Calculated properties

The Al_i defect in zinc-blende Ge0.5Si0.5 (ordered host, 1×10²⁰ defects per cm³ in charge state +1, excluding free-carrier scattering) was studied in HSE06 (partly with r2SCAN force constants) + T-matrix and Boltzmann transport (remark: the same calculation in r2SCAN missed its lab check on dopants that give free carriers; from a small supercell, whose images affect the defect strongly; the real, disordered material conducts heat much less well), where its lattice thermal conductivity at 300 K (free paths limited by boundaries to 20 nm) equals 8.26 W/(m K), its lattice thermal conductivity at 300 K (free paths limited by boundaries to 100 nm) equals 18.0 W/(m K) and its lattice thermal conductivity at 300 K (free paths limited by boundaries to 1000 nm) equals 37.8 W/(m K).
Within PBEsol (partly with r2SCAN force constants) + T-matrix and Boltzmann transport, the Zn_Mg defect in MgO (electrically neutral) (remark: the same calculation in r2SCAN missed its lab check) is found to have a lattice thermal conductivity at 300 K (1e17 defects/cm³) of 54.2 W/(m K), a lattice thermal conductivity at 300 K (1e18 defects/cm³) of 54.1 W/(m K), a lattice thermal conductivity at 300 K (1e19 defects/cm³) of 52.8 W/(m K), a lattice thermal conductivity at 300 K (1e20 defects/cm³) of 46.0 W/(m K) and a lattice thermal conductivity at 300 K (1e21 defects/cm³) of 28.2 W/(m K).
Within PBEsol (partly with r2SCAN force constants) + T-matrix and Boltzmann transport, an Er-on-C substitution in 3C-carborundum in F-43m (1×10²⁰ cm⁻³ defects in the +3 charge state, Er displaced on relaxation into an interstitial–vacancy-like pair, without phonon–carrier scattering) (remark: the same calculation in r2SCAN missed its lab check on dopants that give free carriers; the defect's scattering is probably a little low; may not be converged in the phonon mesh; from a small supercell, whose images affect the defect strongly) is found to have a lattice thermal conductivity at 300 K (free paths limited by boundaries to 20 nm) of 24.4 W/(m K), a lattice thermal conductivity at 300 K (free paths limited by boundaries to 100 nm) of 45.1 W/(m K) and a lattice thermal conductivity at 300 K (free paths limited by boundaries to 1000 nm) of 61.8 W/(m K).
Within HSE06 (partly with r2SCAN force constants) + T-matrix and Boltzmann transport, the P_Zn defect in ZnInGaO4 in R3m (ordered structure, charge state +3, phonon-carrier scattering neglected, directionally averaged) (remark: the same calculation in r2SCAN missed its lab check on dopants that give free carriers; the defect's scattering is probably a little low; the real, disordered material conducts heat much less well) is found to have a lattice thermal conductivity at 300 K (1e17 defects/cm³) of 25.4 W/(m K), a lattice thermal conductivity at 300 K (1e18 defects/cm³) of 25.2 W/(m K), a lattice thermal conductivity at 300 K (1e19 defects/cm³) of 23.5 W/(m K), a lattice thermal conductivity at 300 K (1e20 defects/cm³) of 16.8 W/(m K) and a lattice thermal conductivity at 300 K (1e21 defects/cm³) of 8.49 W/(m K).
Within PBEsol (partly with r2SCAN force constants) + T-matrix and Boltzmann transport, the Nb_Sn defect in tetragonal rutile SnO2 (defects of charge +1 at 1×10²⁰ cm⁻³, no scattering by free electrons or holes, mean over crystal directions) (remark: the same calculation in r2SCAN missed its lab check on dopants that give free carriers; the defect's scattering is probably a little low; the change in the bonds probably reaches beyond the atoms calculated) is found to have a lattice thermal conductivity at 300 K (with only the defect's force-constant change) of 32.7 W/(m K).
Within r2SCAN + T-matrix and Boltzmann transport, Sr on Ga's site in wurtzite GaN in P63mc (charge -1, no free-carrier scattering, averaged over directions) (remark: this method missed its lab check on dopants that give free carriers; the defect's scattering is probably a little low) is found to have a lattice thermal conductivity at 300 K (1e17 defects/cm³) of 239 W/(m K), a lattice thermal conductivity at 300 K (1e18 defects/cm³) of 231 W/(m K), a lattice thermal conductivity at 300 K (1e19 defects/cm³) of 191 W/(m K), a lattice thermal conductivity at 300 K (1e20 defects/cm³) of 98.9 W/(m K) and a lattice thermal conductivity at 300 K (1e21 defects/cm³) of 31.4 W/(m K).
Within HSE06 (partly with r2SCAN force constants) + T-matrix and Boltzmann transport, the Ga_B defect in BN in F-43m (charge state 0, 1×10²⁰ defects per cm³) (remark: the same calculation in r2SCAN missed its lab check) is found to have a lattice thermal conductivity at 300 K (free paths limited by boundaries to 20 nm) of 58.2 W/(m K), a lattice thermal conductivity at 300 K (free paths limited by boundaries to 100 nm) of 142 W/(m K) and a lattice thermal conductivity at 300 K (free paths limited by boundaries to 1000 nm) of 243 W/(m K).
The F_i defect in ZnO (defect charge -1, concentration 1e20 cm⁻³, carrier-phonon scattering not included) was studied in r2SCAN + T-matrix and Boltzmann transport (remark: this method missed its lab check on dopants that give free carriers; the defect's scattering is probably a little low), where its lattice thermal conductivity at 300 K (perpendicular to c) equals 35.4 W/(m K) and its lattice thermal conductivity at 300 K (along c) equals 39.4 W/(m K).
Within r2SCAN + T-matrix and Boltzmann transport, the As_N defect in AlN (q = +1, S = 1/2, n_def = 1 × 10²⁰ cm⁻³, no scattering by free electrons or holes) (remark: this method missed its lab check on dopants that give free carriers; the defect's scattering is probably a little low; leaves out scattering by the defect's spin or reorientation) is found to have a lattice thermal conductivity at 300 K (perpendicular to c) of 99.0 W/(m K) and a lattice thermal conductivity at 300 K (along c) of 103 W/(m K).
The Pt_In defect in InP (defect charge -1, concentration 1e20 cm⁻³, carrier-phonon scattering not included) was studied in r2SCAN + T-matrix and Boltzmann transport (remark: this method missed its lab check on dopants that give free carriers; rough, as its electronic state depends on the k-points), where its lattice thermal conductivity at 300 K (with only the defect's mass change) equals 31.1 W/(m K).
The B_Al defect in zinc-blende AlP (electrically neutral) was studied in PBEsol (partly with r2SCAN force constants) + T-matrix and Boltzmann transport (remark: the same calculation in r2SCAN missed its lab check), where its lattice thermal conductivity at 300 K (1e17 defects/cm³) equals 82.6 W/(m K), its lattice thermal conductivity at 300 K (1e18 defects/cm³) equals 82.2 W/(m K), its lattice thermal conductivity at 300 K (1e19 defects/cm³) equals 78.4 W/(m K), its lattice thermal conductivity at 300 K (1e20 defects/cm³) equals 58.6 W/(m K) and its lattice thermal conductivity at 300 K (1e21 defects/cm³) equals 28.3 W/(m K).
C on As's site in cubic BAs in F-43m (charge -1, no free-carrier scattering) was studied in r2SCAN + T-matrix and Boltzmann transport (remark: this method missed its lab check on dopants that give free carriers), where its lattice thermal conductivity at 300 K (1e17 defects/cm³) equals 1430 W/(m K), its lattice thermal conductivity at 300 K (1e18 defects/cm³) equals 1280 W/(m K), its lattice thermal conductivity at 300 K (1e19 defects/cm³) equals 690 W/(m K), its lattice thermal conductivity at 300 K (1e20 defects/cm³) equals 218 W/(m K) and its lattice thermal conductivity at 300 K (1e21 defects/cm³) equals 78.7 W/(m K).
Within PBEsol (partly with r2SCAN force constants) + T-matrix and Boltzmann transport, the Li_Al defect in alpha-Al2O3 in R-3c (defect charge -2, concentration 1e20 cm⁻³, carrier-phonon scattering not included) (remark: the same calculation in r2SCAN missed its lab check on dopants that give free carriers; the defect's scattering is probably a little low) is found to have a lattice thermal conductivity at 300 K (perpendicular to c) of 32.4 W/(m K) and a lattice thermal conductivity at 300 K (along c) of 33.1 W/(m K).
Within HSE06 (partly with r2SCAN force constants) + T-matrix and Boltzmann transport, the Ti_C defect in C in Fd-3m (charge state 0, 1×10²⁰ defects per cm³) (remark: the same calculation in r2SCAN missed its lab check; from a small supercell, whose images affect the defect strongly) is found to have a lattice thermal conductivity at 300 K (with only the defect's mass change) of 815 W/(m K) and a lattice thermal conductivity at 300 K (with only the defect's force-constant change) of 907 W/(m K).
Mo on In's site in bixbyite In2O3 in Ia-3 (C2-symmetric In site, charge +3, no free-carrier scattering, 1e20 defects/cm³) was studied in PBEsol (partly with r2SCAN force constants) + T-matrix and Boltzmann transport (remark: the same calculation in r2SCAN missed its lab check on dopants that give free carriers), where its lattice thermal conductivity at 300 K (with only the defect's mass change) equals 12.8 W/(m K).
The Zr_Ga defect in GaP (defect charge +1, concentration 1e20 cm⁻³, carrier-phonon scattering not included) was studied in HSE06 (partly with r2SCAN force constants) + T-matrix and Boltzmann transport (remark: the same calculation in r2SCAN missed its lab check on dopants that give free carriers; the defect's scattering is probably a little low; from a small supercell, whose images affect the defect strongly), where its lattice thermal conductivity at 300 K (free paths limited by boundaries to 20 nm) equals 6.21 W/(m K), its lattice thermal conductivity at 300 K (free paths limited by boundaries to 100 nm) equals 12.8 W/(m K) and its lattice thermal conductivity at 300 K (free paths limited by boundaries to 1000 nm) equals 23.6 W/(m K).